Computed values

Al2O3 (R3m), (10-10) plane strained biaxially by +2.4%
functional: r2SCAN meta-GGA
energy relative to the unstrained cell: 11.32 meV/atom
mean in-plane stress, positive in tension: 8.481 GPa

In2GaAlP4 (Cm), (100) plane strained biaxially by -2.4%
functional: DFT (PBEsol)
remark: doubtful
mean electronic relative permittivity: 10.12
long-wavelength refractive index (mean over directions): 3.182

hexagonal ZrO (P-62m), +3.6% shear strain between [0001] and [1-100]
functional: HSE06 hybrid DFT
calculated band gap: 0.0 eV

alpha-VIr
functional: HSE06 hybrid DFT
remark: doubtful: it includes the strain energy of another functional's geometry
energy of formation: -0.7 eV/atom

Cs4Li4Te3S (I4mm)
functional: PET-MAD-S 1.6 (machine-learned potential)
bulk modulus: 16 GPa

BaB2PbO6 (R-3), (10-10) plane strained biaxially by +3%, remaining dimensions unchanged
functional: DFT (PBEsol)
energy relative to the unstrained cell: 14.43 meV/atom
mean in-plane stress, positive in tension: 5.227 GPa

MgHgZnSe3 (P3m1), (11-20) plane strained biaxially by -3%
functional: r2SCAN meta-GGA
lowest optical phonon at the zone centre (negative if imaginary): 25.24 cm⁻¹

Mo6As5P (P-62m)
functional: DFT (PBEsol)
density of states within about 0.4 eV of the Fermi level: 0.451 states/eV per atom
shear modulus (Hill average): 118.5 GPa
Young's modulus (Hill average): 298.8 GPa
highest zone-centre vibration of the computed cell: 375.0 cm⁻¹
energy of mixing from MoP and MoAs in the P-6m2 structure: 5.894 meV/atom
Poisson's ratio (Hill average): 0.260